First-principles data

1. Cu at the Ir/TaN coincidence phase boundary, (111) plane of Ir against the N-terminated (0001) plane of WC-type TaN, area per solute 1.02 nm², supercell with 16:13 surface cells, rotation angle 13.9°, in-plane strains in TaN of 2.7% and 2.7%: RPBE (remark: not checked against measurements; an idealized interface, with no sites tried inside the TaN) lowest segregation energy, referenced to a substitutional site in bulk Ir (negative values favour segregation) -0.69 eV
2. interfacial Si at coincident Ir(111)/Ti(0001), areal solute density 1/1.02 nm⁻², commensurate 16:13 surface cells, θ = 13.9°, ε(Ti) = 2.7%, 2.7%: DFT (PBEsol) (remark: not checked against measurements; an idealized interface, with no sites tried inside the Ti; the interface's composition is only metastable; a lower structure may exist) lowest segregation energy, referenced to a substitutional site in bulk Ir (negative values favour segregation) -0.20 eV
3. magnesium at the coincidence-lattice interface of iridium (111) with the (0001) face of β-phase Si3N4, Ir-site substitutional solute 0.4 Å off the interface plane, 1 solute per 1.60 nm², 25:3 surface-cell ratio, 30° in-plane rotation, Si3N4 under 3.2% and 3.2% strain: r2SCAN meta-GGA (remark: not checked against measurements; an idealized interface, with no sites tried inside the Si3N4) segregation energy relative to a substitutional site in bulk Ir (negative = favorable segregation) -1.22 eV
4. Mn at the coincidence heterointerface of Ir(111) on Si-terminated 3C-SiC(111), area per solute 0.77 nm², supercell with 4:3 surface cells, rotation angle 30°, in-plane strains in SiC of 1.9% and 1.9%: DFT (PBEsol) (remark: not checked against measurements; an idealized interface, with no sites tried inside the SiC) lowest segregation energy, referenced to a substitutional site in bulk Ir (negative values favour segregation) -0.14 eV
5. Si at the coherent Ir(111)/Ru(0001) interface, areal solute density 1/0.77 nm⁻², commensurate 1:1 surface cells, θ = 0°, ε(Ru) = 0.5%, 0.5%: RPBE (remark: not checked against measurements; an idealized interface, with no sites tried inside the Ru) lowest segregation energy, referenced to a substitutional site in bulk Ir (negative values favour segregation) 0.01 eV
6. Mg at the Σ3 (112)[1-10] symmetric tilt grain boundary in fcc Ir, substituting for Ir 1.4 Å from the boundary plane, one solute atom per 0.72 nm²: r2SCAN meta-GGA (remark: this method missed its lab check) segregation energy relative to a substitutional site in bulk Ir (negative = favorable segregation) 0.15 eV